Calculated properties

At the transition-state theory on optB88-vdW//r²SCAN+rVV10 level, the reaction O-[C2H6ClSi]* + Hf(NMe2)4 → O-Hf(NMe2)3* + [C2H6ClSi]NMe2 (Hf(NMe2)4 = tetrakis(dimethylamido)hafnium) at a full inhibitor layer of dichlorodimethylsilane (bound by SiMe2Cl2 + H* → SiC2H6Cl* + HCl; 2.8 per nm²) on a-SiO2 slab with 4.1 surface OH per nm² (1.45 nm² supercell, gas pressure 10 Pa) (remark: not checked against measurements; an unconfirmed saddle; one patch of a glass that a learned potential made; the slab has a lower form; with estimated vibrations) shows a log10(net TOF / s⁻¹) at 150 °C, without competing reactions of -27.1, a log10(net TOF / s⁻¹) at 250 °C, without competing reactions of -23.0 and a log10(net TOF / s⁻¹) at 350 °C, without competing reactions of -20.1.
At the harmonic transition-state theory on r²SCAN+rVV10//rev-vdW-DF2 level, the SiClN(CH3)2* → N(CH3)2* + SiCl* step on the Si-terminated PtSi(011) surface, indexed with b < a < c (remark: the same calculation in rev-vdW-DF2 missed its lab check on barriers) shows a log10 kf(200 °C) in s⁻¹ of 5.9, a log10 kf(300 °C) in s⁻¹ of 7.2, a log10 kf(400 °C) in s⁻¹ of 8.1 and a log10 of the backward rate constant in site⁻¹ s⁻¹ at 300 °C and unit coverages of 6.2.
According to r²SCAN+rVV10 on rev-vdW-DF2 geometries, single Pt atom on suspended single-layer 1H-TaS2 with one V_S in the top face (remark: not checked against measurements; from below, a trap on the path costs more to leave; noisy, as this method makes the sheet falsely magnetic) has an Eb(top→bottom) through the sheet, referenced to the landing site of 3.07 eV and a bottom-to-top penetration barrier (Eb) from the as-landed adsorbed state of 1.41 eV.
At the rev-vdW-DF2 level, Mg in place of one Si atom in the top plane of the Si-terminated MnP-type RhSi(011) surface (axes chosen so that b < a < c) shows a height of Mg relative to the top atomic plane of the clean surface of 0.55 angstrom, an off-site displacement of Mg of 0.56 angstrom, a shortest Mg–Rh distance of 2.65 angstrom, a shortest Mg–Si distance of 2.78 angstrom, a q_Bader(Mg) of 1.33 e and a max. host atom displacement of 0.13 angstrom.
At the DFT (r2SCAN) level, H at an interstitial site (H_i) in monoclinic hafnium(IV) oxide (charge +1, C1 symmetry, local vibrational mode: the highest of 2, mainly a stretch of O-H) (remark: the neighbours' giving way would lower it by roughly 2%) shows a single-mode anharmonic fundamental ν01 of 3290 cm-1, a first-overtone band position including anharmonicity of 6376 cm-1, an anharmonic fundamental frequency with H replaced by D of 2432 cm-1, a frequency ratio r = ω_H/ωD including anharmonicity of 1.353 and a relative anharmonic correction to the harmonic frequency of -5.6 %.
According to r²SCAN ΔSCF on r²SCAN+rVV10 geometries, an N atom (bonded to 2 C and Ta; N-C 1.45 Å, N-Ta 2.08 Å) of intact adsorbed Ta(NMe2)5 on clean (111) surface of iridium (surface coverage 0.98 nm⁻²) (remark: not checked against measurements; partly dissociated, with a bond stretched by over 18%; the hole is probably overscreened in this small cell; a charge-transfer final state, so the main line may lie higher) has a core-level N 1s binding-energy shift (relative to N bonded to 2 C and Ta in gaseous Ta(NMe2)5, 1.45, 1.45 and 2.04 Å from its heavy neighbours, after adding the adsorbate-free surface's work function) of 0.37 eV and a final-state (screening) part of the N 1s shift (relative to N bonded to 2 C and Ta in gaseous Ta(NMe2)5, 1.45, 1.45 and 2.04 Å from its heavy neighbours, after adding the adsorbate-free surface's work function) of -1.71 eV.
According to LAK on r²SCAN geometries, an O atom (bonded to 2 In, 1 Ga and 1 Zn; 2.60 Å from the defect) at an O vacancy (charge +2; the missing O was bonded to 1 In, 1 Ga and 1 Zn; nearest metals Ga at 2.1 Å, Zn at 2.1 Å, In at 2.3 Å, In at 3.7 Å and In at 3.8 Å) in amorphous In-Ga-Zn oxide (In:Ga:Zn = 2:1:1) (remark: such values missed their lab check; a learned potential made the glass) has a ¹⁷O quadrupole coupling C_Q (eQV_zz/h) of 3.63 MHz.
At the r²SCAN-D4//ωB97X-D3(BJ) level, the gas-phase ion-pair formation e⁻ + Rh(PF3)2 → Rh(PF3)⁺ + PF3⁻ + e⁻ (remark: not checked against measurements) shows a thermodynamic threshold (T = 0 K) of 9.75 eV.
At the B2GP-PLYP-D3(BJ)//ωB97X-D3(BJ) level, the gas-phase dissociative ionization e⁻ + Zr(NH2)2(NMe2)2 → Zr(NH2)2(NMe2) + NMe2⁺ + 2 e⁻ (remark: not checked against measurements; a ground state's spin is unsure; the ion is taken intact, though it has a lower isomer) shows a thermodynamic threshold (T = 0 K) of 12.63 eV.
According to DFT-PBEsol, C3Lu2Mo2 (#12) (r2SCAN-optimized geometry with lattice parameters b < c < a) has an average Fermi velocity of 3.92 ×10⁵ m/s.
According to r²SCAN-D4//ωB97X-D3(BJ), gaseous In(O)Me (name: methyloxoindium) (remark: not checked against measurements) has a vertical ionization energy of 8.78 eV, an adiabatic ionization energy (AIE) of 8.49 eV, an adiabatic electron affinity (AEA) of 0.88 eV and a first VDE of the corresponding monoanion of 1.71 eV.
At the HISS level, N on O's site in amorphous In-Zn oxide (In:Zn = 1:1) (at an O site originally bonded to In at 2.08 Å, In at 2.12 Å, In at 2.15 Å, Fermi level at the conduction band minimum, against ½N2 and ½O2) (remark: a learned potential made the glass; not checked against measurements, and a related check on crystals missed; one site in one model; may include the glass's own relaxation; includes a lasting rearrangement of the glass) shows an E_form, charge state +1 of 6.91 eV.
According to transition-state theory on optB88-vdW//r²SCAN+rVV10, the reaction Si-[C3H9Si]* + Hf(NMe2)4 → Si-Hf(NMe2)3* + [C3H9Si]NMe2* (Hf(NMe2)4 = tetrakis(dimethylamido)hafnium) at a full inhibitor layer of (dimethylamino)trimethylsilane (bound by SiMe3(NMe2) → SiC3H9* + C2H6N*; 1.3 per nm²) on bare C54-TiSi2(001) (1.57 nm² cell, gas at 10 Pa) (remark: not checked against measurements; other bonds change too; the slab has a lower form; with estimated vibrations) has a decadic logarithm of the rate coefficient in s⁻¹ for reaction out of the adsorbed state at 250 °C of -10.4.
At the DFT (r2SCAN) level, F interstitial migration in dinickel silicide (#62) (top of the minimum-energy path for diffusion along [010], 1 Si and 2 Ni in the coordination shell of F) shows a F Bader charge of -0.93 e and a V_Bader(F) of 8.0 Å^3.
According to r²SCAN+rVV10, polar orthorhombic (Pca21) Hf0.5Zr0.5O2 with Cd on 6.25% of the cation sites and compensating vacancies on 3.12% of the O sites (stress-free, one quasi-random Hf15Zr15Cd2O62 cell, uniform polarization reversal through the tetragonal structure) has a transition-state cell volume normalised by the number of cation sites of 33.75 Å^3 and a calculated E_gap (at the transition state) of 3.86 eV.
At the r²SCAN+rVV10 level, pseudomorphic silver on zinc (0001) shows a biaxial misfit strain relative to the film's own fcc (111) plane (tensile positive) of -10.0 %.